With r²SCAN, we obtain for an In atom (bonded to 5 O; 3.86 Å from the defect) at interstitial H (charge +1; as a hydroxyl; nearest metals Zn at 2.4 Å, Ga at 2.6 Å, Zn at 2.6 Å, Zn at 2.7 Å and In at 2.8 Å) in amorphous In-Ga-Zn oxide (In:Ga:Zn = 5:1:6) (remark: such values missed their lab check, which had only other elements; a learned potential made the glass) a ¹¹⁵In quadrupolar coupling constant C_Q of -256 MHz and an asymmetry parameter η of the electric field gradient tensor of 0.73.
With HSE06 on r²SCAN geometries, we obtain for an In atom (bonded to 5 O; 3.22 Å from the defect) at an O vacancy holding one H (charge +1; as H on metal; the missing O was bonded to 2 In and 1 Zn; nearest metals Zn at 1.9 Å, In at 2.2 Å, In at 2.5 Å, Zn at 3.2 Å and In at 3.2 Å) in amorphous In-Zn-O with In:Zn = 5:1 (remark: such values missed their lab check, which had only other elements; a learned potential made the glass) a ¹¹⁵In quadrupolar coupling constant C_Q of 308 MHz.
Calculations on an In atom (bonded to 6 O at 2.14 to 2.28 Å) in amorphous In-Zn oxide (In:Zn = 1:1) (defect-free, quenched sample 7) with r²SCAN (remark: such values missed their lab check, which had only other elements; a learned potential made the glass) yield a ¹¹⁵In quadrupolar coupling constant C_Q of 124 MHz and an asymmetry parameter η of the electric field gradient tensor of 0.19.
Calculations on an In atom (bonded to 6 O at 2.04 to 2.53 Å) in a-InGaZnO (In:Ga:Zn = 2:1:1) (defect-free, melt-quenched sample 8) with r²SCAN (remark: such values missed their lab check, which had only other elements; a learned potential made the glass) yield a ¹¹⁵In quadrupolar coupling constant C_Q of -261 MHz and an asymmetry parameter η of the electric field gradient tensor of 0.72.